[r²SCAN + SOC] monoclinic aluminum vanadium oxide (AlVO4) (space group No. 12), free carriers (electrons): Seebeck coefficient (1e+18 cm⁻³ doping, 600 K) = -875 uV/K, Seebeck coefficient (1e+19 cm⁻³ doping, 600 K) = -677 uV/K, Seebeck coefficient (1e+20 cm⁻³ doping, 600 K) = -478 uV/K, Seebeck coefficient (1e+21 cm⁻³ doping, 600 K) = -280 uV/K
[r²SCAN + SOC] orthorhombic hafnium cobalt arsenide (HfCoAs) (space group No. 62), free holes (remark: The undoped crystal's own electrons and holes change the coefficient by 10 μV/K or more up to 10²¹ per cm³ at 300 K, up to 10²¹ at 600 K and up to 10²¹ at 900 K, and the second set's often at heavier doping and lower temperature too. Those values, of which some even have their sign reversed, hang on the overlap, and on giving electrons and holes the same relaxation time. r2SCAN can close a real gap. HSE06 gives these bands no gap): Seebeck coefficient (1e+18 cm⁻³ doping, 600 K) = -43 uV/K, Seebeck coefficient (1e+19 cm⁻³ doping, 600 K) = -42 uV/K, Seebeck coefficient (1e+20 cm⁻³ doping, 600 K) = -33 uV/K, Seebeck coefficient (1e+21 cm⁻³ doping, 600 K) = 51 uV/K
[r²SCAN + SOC] orthorhombic Sr3SiO (space group No. 62), free holes (remark: The undoped crystal's own electrons and holes change the coefficient by 10 μV/K or more up to 10¹⁸ per cm³ at 600 K and up to 10¹⁹ at 900 K, and the second set's often at heavier doping and lower temperature too. Those values hang on the gap, and on giving electrons and holes the same relaxation time. r2SCAN usually makes a gap too narrow. HSE06 gives these bands a gap of 0.71 eV): Seebeck coefficient (1e+18 cm⁻³ doping, 600 K) = 495 uV/K, Seebeck coefficient (1e+19 cm⁻³ doping, 600 K) = 348 uV/K, Seebeck coefficient (1e+20 cm⁻³ doping, 600 K) = 168 uV/K, Seebeck coefficient (1e+21 cm⁻³ doping, 600 K) = 46 uV/K
[r²SCAN + SOC] trigonal TaAgTeO6 (space group No. 163), free carriers (electrons) (remark: The undoped crystal's own electrons and holes change the coefficient by 10 μV/K or more up to 10¹⁸ per cm³ at 900 K, and the second set's often at heavier doping and lower temperature too. Those values hang on the gap, and on giving electrons and holes the same relaxation time. r2SCAN usually makes a gap too narrow. HSE06 gives these bands a gap of 2.26 eV): Seebeck coefficient (1e+18 cm⁻³ doping, 600 K) = -614 uV/K, Seebeck coefficient (1e+19 cm⁻³ doping, 600 K) = -416 uV/K, Seebeck coefficient (1e+20 cm⁻³ doping, 600 K) = -221 uV/K, Seebeck coefficient (1e+21 cm⁻³ doping, 600 K) = -52 uV/K
[r²SCAN + SOC] tetragonal ZnLaSbO (space group No. 129), free holes (remark: The undoped crystal's own electrons and holes change the coefficient by 10 μV/K or more up to 10¹⁹ per cm³ at 300 K, up to 10²⁰ at 600 K and up to 10²⁰ at 900 K, and the second set's often at heavier doping and lower temperature too. Those values, of which some even have their sign reversed, hang on the gap, and on giving electrons and holes the same relaxation time. r2SCAN can close a real gap. HSE06 gives these bands a gap of 0.36 eV): Seebeck coefficient (1e+18 cm⁻³ doping, 600 K) = -43 uV/K, Seebeck coefficient (1e+19 cm⁻³ doping, 600 K) = -1 uV/K, Seebeck coefficient (1e+20 cm⁻³ doping, 600 K) = 148 uV/K, Seebeck coefficient (1e+21 cm⁻³ doping, 600 K) = 70 uV/K
[r²SCAN + SOC] anti-K2NiF4-type Ca4Sb2O, free holes: Seebeck coefficient (1e+18 cm⁻³ doping, 600 K) = 525 uV/K, Seebeck coefficient (1e+19 cm⁻³ doping, 600 K) = 329 uV/K, Seebeck coefficient (1e+20 cm⁻³ doping, 600 K) = 151 uV/K, Seebeck coefficient (1e+21 cm⁻³ doping, 600 K) = 46 uV/K
[r²SCAN + SOC] tetragonal K3NbO8 (space group No. 121), free carriers (electrons): Seebeck coefficient (1e+18 cm⁻³ doping, 600 K) = -713 uV/K, Seebeck coefficient (1e+19 cm⁻³ doping, 600 K) = -515 uV/K, Seebeck coefficient (1e+20 cm⁻³ doping, 600 K) = -318 uV/K, Seebeck coefficient (1e+21 cm⁻³ doping, 600 K) = -129 uV/K
[r²SCAN + SOC] rhombohedral BaMgC2O6 (space group No. 167), free carriers (electrons): Seebeck coefficient (1e+18 cm⁻³ doping, 600 K) = -617 uV/K, Seebeck coefficient (1e+19 cm⁻³ doping, 600 K) = -420 uV/K, Seebeck coefficient (1e+20 cm⁻³ doping, 600 K) = -233 uV/K, Seebeck coefficient (1e+21 cm⁻³ doping, 600 K) = -85 uV/K